[r2SCAN+rVV10] a-Ta0.69Ga0.26Bi0.05O2.19 (remark: a learned potential made the glass): harmonic heat capacity (500 K) = 0.371 J/(g K), harmonic heat capacity (600 K) = 0.385 J/(g K)
[r2SCAN+rVV10] amorphous indium gallium zinc oxide (Ga/(In+Ga+Zn) = 0.32, Zn/(In+Ga+Zn) = 0.28) (remark: a learned potential made the glass): harmonic heat capacity (100 K) = 0.191 J/(g K), harmonic heat capacity (150 K) = 0.277 J/(g K), harmonic heat capacity (200 K) = 0.343 J/(g K), harmonic heat capacity (250 K) = 0.390 J/(g K), harmonic heat capacity (300 K) = 0.425 J/(g K), harmonic heat capacity (400 K) = 0.468 J/(g K)
[r2SCAN+rVV10] a-Si0.5B0.45P0.05O1.8 (remark: a learned potential made the glass; the cells have voids): harmonic heat capacity (500 K) = 1.06 J/(g K), harmonic heat capacity (600 K) = 1.14 J/(g K)
[r2SCAN+rVV10] amorphous hafnium lanthanum oxynitride (Hf0.62La0.38O0.777N0.689) (remark: a learned potential made the glass): harmonic heat capacity (100 K) = 0.128 J/(g K), harmonic heat capacity (150 K) = 0.179 J/(g K), harmonic heat capacity (200 K) = 0.216 J/(g K), harmonic heat capacity (250 K) = 0.244 J/(g K), harmonic heat capacity (300 K) = 0.263 J/(g K), harmonic heat capacity (400 K) = 0.288 J/(g K)
[r2SCAN+rVV10] amorphous zinc indium tin oxide (In/(Zn+In+Sn) = 0.25, Sn/(Zn+In+Sn) = 0.1) (remark: a learned potential made the glass): harmonic heat capacity (500 K) = 0.495 J/(g K), harmonic heat capacity (600 K) = 0.508 J/(g K)
[r2SCAN] amorphous Fe76Y10Co8B6 (remark: a learned potential made the glass): harmonic heat capacity (500 K) = 0.425 J/(g K), harmonic heat capacity (600 K) = 0.430 J/(g K)
[r2SCAN+rVV10] melt-quenched amorphous Si₀.₀₇₉C₀.₉₂₁:H (37 at.% H, ρ = 2.459 g/cm³) (remark: a learned potential made the glass; the glass is under strong stress): harmonic heat capacity (100 K) = 0.138 J/(g K), harmonic heat capacity (150 K) = 0.293 J/(g K), harmonic heat capacity (200 K) = 0.466 J/(g K), harmonic heat capacity (250 K) = 0.649 J/(g K), harmonic heat capacity (300 K) = 0.832 J/(g K), harmonic heat capacity (400 K) = 1.17 J/(g K)
[r2SCAN+rVV10] amorphous hafnium scandium silicon aluminum oxynitride (Hf0.52Sc0.24Si0.17Al0.07O0.738N0.738) (remark: a learned potential made the glass): harmonic heat capacity (100 K) = 0.131 J/(g K), harmonic heat capacity (150 K) = 0.199 J/(g K), harmonic heat capacity (200 K) = 0.256 J/(g K), harmonic heat capacity (250 K) = 0.300 J/(g K), harmonic heat capacity (300 K) = 0.333 J/(g K), harmonic heat capacity (400 K) = 0.378 J/(g K)
[r2SCAN+rVV10] a-S0.57As0.43 (remark: a learned potential made the glass): harmonic heat capacity (500 K) = 0.476 J/(g K), harmonic heat capacity (600 K) = 0.481 J/(g K)
[r2SCAN+rVV10] a-Si0.66Ca0.34O1.66 (remark: a learned potential made the glass): harmonic heat capacity (500 K) = 0.924 J/(g K), harmonic heat capacity (600 K) = 0.975 J/(g K)
[r2SCAN+rVV10] a-Ge0.59Ta0.31Zr0.05Te0.05O2.15 (remark: a learned potential made the glass): harmonic heat capacity (500 K) = 0.472 J/(g K), harmonic heat capacity (600 K) = 0.491 J/(g K)
[r2SCAN+rVV10] a-SiH (atomic ratio Si:H = 71:29, 2.056 g/cc) (remark: a learned potential made the glass): harmonic heat capacity (500 K) = 0.999 J/(g K), harmonic heat capacity (600 K) = 1.04 J/(g K)
[r2SCAN] amorphous tungsten-boron alloy (70 at.% W and 30 at.% B) (remark: a learned potential made the glass): harmonic heat capacity (500 K) = 0.176 J/(g K), harmonic heat capacity (600 K) = 0.180 J/(g K)
[r2SCAN+rVV10] a-AlYOx (Al:Y = 53:47) (remark: a learned potential made the glass): harmonic heat capacity (500 K) = 0.678 J/(g K), harmonic heat capacity (600 K) = 0.705 J/(g K)
[r2SCAN+rVV10] amorphous silicon-boron-carbon-nitrogen (48 at.% Si, 17 at.% B, 24 at.% C and 11 at.% N, 2.307 g/cc) (remark: a learned potential made the glass): harmonic heat capacity (100 K) = 0.227 J/(g K), harmonic heat capacity (150 K) = 0.405 J/(g K), harmonic heat capacity (200 K) = 0.559 J/(g K), harmonic heat capacity (250 K) = 0.686 J/(g K), harmonic heat capacity (300 K) = 0.788 J/(g K), harmonic heat capacity (400 K) = 0.933 J/(g K)
[r2SCAN+rVV10] a-Sb0.38S0.35Ge0.27 (remark: a learned potential made the glass): harmonic heat capacity (500 K) = 0.316 J/(g K), harmonic heat capacity (600 K) = 0.318 J/(g K)